DFT results

FeRh5Ga2 [I4/mmm, No. 139] by r2SCAN meta-GGA -> μ_Fe 3.48 μB
Fe3Co4Rh [P4/mmm, No. 123] by r2SCAN meta-GGA -> μ_Co 2.01 μB, μ_Rh 0.95 μB
TiNi4Ir [C2/m, No. 12] by r2SCAN meta-GGA -> μ_Ti -0.06 μB, μ_Ir 0.17 μB
Tl3PaBr7 [Cm] by r2SCAN+rVV10 -> μ_Pa 0.96 μB
Ba2MnCmO6 [Fm-3m, No. 225] by r2SCAN+U -> μ_Mn 2.86 μB, Cm local moment mCm 5.64 μB, μ_O -0.09 μB
K2CaAtO6 [Fm-3m, No. 225] by r2SCAN meta-GGA -> μ_O 0.16 μB
Cs2RbEuF6 [P2_1/c, No. 14] by r2SCAN meta-GGA -> μ_Eu 5.87 μB
Co2NiSi [Fm-3m, No. 225] by r2SCAN meta-GGA -> μ_Co 1.39 μB, μ_Ni 0.77 μB, μ_Si -0.05 μB
LaFe5Al7 [Imm2, No. 44] by r2SCAN meta-GGA -> μ_La -0.09 μB
KNiAu3(CN)6 [P312, No. 149] by r2SCAN meta-GGA -> μ_Ni 1.68 μB
Sc2Se [P63/mmc] by r2SCAN meta-GGA -> μ_Sc 0.35 μB
Ca2YIn2 [P4/mbm, No. 127] by r2SCAN meta-GGA -> μ_Y 0.30 μB, μ_In -0.03 μB
Sc12RuAl3 [P4/mmm, No. 123] by r2SCAN meta-GGA -> μ_Ru 0.17 μB
ScNi9Sn2 [P4/mmm, No. 123] by r2SCAN meta-GGA -> μ_Sc -0.06 μB
Li2CuP4O12 [P-1, No. 2] by r2SCAN meta-GGA -> μ_Cu 0.71 μB
Na2NpF8 [I4/mmm] by r2SCAN+U -> μ_Np 0.95 μB
CsCrGe2Cl8 [P-3] by r2SCAN+U+rVV10 -> μ_Cr 2.72 μB
Ca2BiCrO6 [Cmc21] by r2SCAN+U -> μ_Cr 0.80 μB
Co2Ni3Rh2 [C2/m, No. 12] by r2SCAN meta-GGA -> μ_Co 2.14 μB, μ_Rh 0.77 μB
Cs2RbTiCl6 [C2/m, No. 12] by r2SCAN+U+rVV10 -> μ_Ti 0.83 μB
V2OF5 [P1, No. 1] by r2SCAN+U -> μ_O -0.19 μB
RbLiNpO3 [Cmcm, No. 63] by r2SCAN meta-GGA -> μ_Np 2.62 μB
CsNiNp2S4 [Cmcm, No. 63] by r2SCAN meta-GGA -> μ_Ni -0.69 μB, μ_Np 3.53 μB
NiPtSbO6 [P4_2nm, No. 102] by r2SCAN+U -> μ_Ni 1.75 μB, μ_Pt 0.30 μB
W3MnB3 [Cmcm] by r2SCAN meta-GGA -> μ_Mn 1.84 μB
Cu2AlBr6 [Ibam, No. 72] by r2SCAN+rVV10 -> μ_Cu 0.32 μB
FeNi2PdPt [P2_1/m, No. 11] by r2SCAN meta-GGA -> μ_Fe 3.27 μB, μ_Pd 0.31 μB, μ_Pt 0.35 μB
Cs2Ni2RhS4 [Fmmm, No. 69] by r2SCAN+rVV10 -> μ_Ni 0.11 μB, μ_Rh 0.57 μB
CrIrAl2 [Fm-3m, No. 225] by r2SCAN meta-GGA -> μ_Cr 3.08 μB
AgCu2InF8 [I-4, No. 82] by r2SCAN meta-GGA -> μ_Ag 0.06 μB
Y2Cr4Co3C3 [C2/c] by r2SCAN meta-GGA -> μ_Y -0.09 μB
Mg2Mn3O8 [R-3m] by r2SCAN+U -> μ_Mn 2.64 μB